Calculated properties

Crystal & Space group & System & Functional & Remark & Result \\
\hline
hydroxylated hexagonal La$_2$O$_3$(0001) with 10.0 × 10¹⁴ OH per cm² & - & band of the bend of OH bonded to Hf and two La (the 4th highest in wavenumber of 4 such; one mode per cell) at the reacting site before the step O-HfCl3* + H2O → O-HfCl2(OH)* + HCl (earlier: HfCl4 binds at O-H and loses Cl as HCl), supercell cross-section 1.2 nm² & r2SCAN+rVV10 & such values missed their lab check in r2SCAN+rVV10; one of several forms of this termination; less sure, as it couples to atoms that were held & harmonic vibrational wavenumber ν̃ 560 cm⁻¹ \\
monoclinic hafnium oxide & No. 14 & niobium substituting for hafnium complexed with a hydrogen interstitial defect, total spin moment of 1 μB in the -1 charge state and 2 μB in the -2 charge state, with a metastable structure in the -1 charge state & HISS & the pair isn't bound at some charges; the host also self-traps holes; such values missed their lab check & PL band width W(0 K) for hole capture by the -2 state 0.58 eV \\
RhAl & Pm-3m & Os migration by the vacancy mechanism, on Rh's site, paired with a vacancy of Rh & PBEsol on r2SCAN geometries & not checked against measurements & binding energy of the solute–vacancy pair (positive values mean binding) -0.06 eV \\
non-crystalline Ga-Zn oxide of metal composition Ga:Zn = 5:1 & - & O atom (neighbours Ga at 1.86 Å (which has 3 O), Ga at 1.91 Å (5 O), Ga at 1.96 Å (5 O); 2.92 Å from the defect) at interstitial H (charge -1; as H on metal; nearest metals Ga at 1.5 Å, Ga at 2.5 Å, Ga at 2.8 Å, Ga at 2.9 Å and Ga at 2.9 Å) & DFT-r2SCAN & not checked against measurements; a learned potential made the glass; usually not the lowest form at this charge; includes a lasting rearrangement of the glass; without the cell's charged background, about 0.2 eV higher per unit of positive charge; with the core hole its sign may differ & initial-state O 1s core-level binding energy shift relative to the O average in the defect-free film -0.53 eV; O 1s binding energy shift in the initial-state approximation, relative to the same atom without the defect -0.43 eV \\
the reaction MoO2I2* + B* → MoO2I* + BI* on Mo(110) precovered with 23.2 B per nm² & - & 1.12 nm² cell & r2SCAN+rVV10//rev-vdW-DF2 & the same calculation in rev-vdW-DF2 missed its lab check on clean surfaces' barriers; the path may rise further; only an estimate, as no saddle converged & activation barrier with respect to the separately adsorbed reactants 0.69 eV \\
SiH$_2$I$_2$* scission to SiHI$_2$* + H* over Ni-terminated δ-phase Ni$_2$Si (100) (lattice axes b < a < c) carrying 2.9 preadsorbed CH$_2$CHCH$_2$ per nm² & - & cell cross-section 1.05 nm^2 & harmonic transition-state theory on rev-vdW-DF2 & this method missed its lab check on clean surfaces' barriers; the layer rearranges into a higher form than its reference, and a lower one may exist; it may split as it lands & log10 of the forward rate constant in s⁻¹ at 200 °C 12.6; log10 of the forward rate constant in s⁻¹ at 300 °C 12.7; log10 of the forward rate constant in s⁻¹ at 400 °C 12.8 \\
polar orthorhombic (Pca21) HfO$_2$ with Ca on 3.12% of the cation sites and W on 3.12% of the cation sites & - & zero stress, one Hf$_{30}$CaWO$_{64}$ SQS supercell, coherent switching, oxygen moving across the cation planes, Pbcm pathway & r2SCAN+rVV10 & not checked against measurements & energy barrier for polarization reversal 162.6 meV per formula unit; energy of the polarization-reversed state with respect to the starting state, for a fixed dopant arrangement 0.5 meV per formula unit; P$_s$ = ΔP/2 along the c axis 68.4 μC cm⁻² \\
V adatom on free-standing single-layer hexagonal BN with an SW defect & - & adsorption site on approach from below & r2SCAN+rVV10 & the atom heals the defect & Bader charge on the V atom 0.22 e; Hirshfeld magnetic moment of V 4.44 Bohr magnetons; M$_{tot}$ 5 Bohr magnetons; nearest-neighbour V–N distance 2.26 angstrom \\
gaseous SiF2(SMe) & - & name: difluoro(methanethiolato)silicon & G0W0@ωB97X-D3(BJ)//ωB97X-D3(BJ) & not checked against measurements & vertical ionization energy from occupied level 13 (counted from the HOMO, degenerate levels as one) 16.4 eV; vertical ionization energy from occupied level 14 (counted from the HOMO, degenerate levels as one) 16.8 eV; vertical ionization energy from occupied level 15 (counted from the HOMO, degenerate levels as one) 16.8 eV; vertical ionization energy from occupied level 16 (counted from the HOMO, degenerate levels as one) 17.6 eV; vertical ionization energy from occupied level 17 (counted from the HOMO, degenerate levels as one) 19.1 eV; vertical ionization energy from occupied level 18 (counted from the HOMO, degenerate levels as one) 21.4 eV \\
amorphous phase of In-Ga-Zn-O with 1:4:1 cation stoichiometry & - & O atom (bonded to 1 In and 2 Ga; 3.05 Å from the defect) at interstitial H (charge -1; as a hydroxyl; nearest metals Zn at 2.4 Å, Ga at 2.5 Å, Zn at 2.6 Å, Ga at 2.6 Å and In at 3.1 Å) & DFT-r2SCAN & not checked against measurements; a learned potential made the glass; metals trap two of the electrons, and in HSE06 such forms are almost never as stable as charge +1; includes a lasting rearrangement of the glass; without the cell's charged background, about 0.2 eV higher per unit of positive charge; with the core hole its sign may differ & initial-state O 1s core-level binding energy shift relative to the O average in the defect-free film 0.20 eV; O 1s binding energy shift in the initial-state approximation, relative to the same atom without the defect 0.10 eV \\
reaction NbF$_5$(OH$_2$)(g) + e⁻ → NbF$_5$⁻(g) + H$_2$O⁺(g) + e⁻ & - & - & CCSD(T)//ωB97X-D3(BJ) & not checked against measurements & thermochemical threshold at 0 K 11.46 eV \\
MgZnSe2 & P-4m2 & As on Se's site, an ordered alloy & r2SCAN+rVV10 & the spin is unsure & As site-projected magnetic moment inside the PAW augmentation sphere, defect charge 0 0.32 Bohr magnetons \\
2H-MoS$_2$ (space group P63/mmc) with W replacing 4.17% of the Mo atoms (7.7×10²⁰ cm⁻³) & - & neutral dopants periodically arranged in the layered bulk, cell fixed to the undoped r2SCAN+rVV10 one, spin-orbit interaction omitted & r2SCAN on r2SCAN+rVV10 geometries & not checked against measurements & cell volume times rms matrix element of the dopant potential between conduction states separated by 1.32 Å⁻¹ and lying 0.00 eV from the band edge 21 eV Å³ \\
Al vacancy near the pseudomorphic Al$_{0.5}$Ga$_{0.5}$N/GaN(0001) interface & - & 3.5-Å depth in Al$_{0.5}$Ga$_{0.5}$N relative to interface 2, where Al$_{0.5}$Ga$_{0.5}$N meets the (000$\bar{1}$) N-face of GaN, 4 bonds to N & TASK & one site in one model; one charge is only metastable; the defect moves or rebonds away from this site; not converged with the cell's size; the same calculation in HSE06 missed its lab check & (+4/+3) charge transition level above the VBM of GaN -0.67 eV; (+3/0) charge transition level above the VBM of GaN -0.04 eV \\
zinc-blende indium phosphide & - & silicon substituting for indium complexed with a phosphorus vacancy, charge +1, Cs symmetry, local vibrational mode: the highest of 5 & RPBE at r2SCAN's lattice & - & harmonic vibrational frequency (64-site supercell, single k-point) 430 cm⁻¹ \\
vacancy-compensated Sr-doped Hf$_{0.25}$Zr$_{0.75}$O$_2$ (monoclinic, P21/c) with 6.25% Sr on cation sites and 3.12% vacancies on O sites & - & zero stress, one Zr$_{23}$Hf$_7$Sr$_2$O$_{62}$ special quasirandom structure (SQS) & DFT-HSE06 & not checked against measurements & minimum pseudocubic lattice parameter 5.152 angstrom; length of the middle pseudocubic axis 5.235 angstrom; longest pseudocubic lattice parameter 5.330 angstrom \\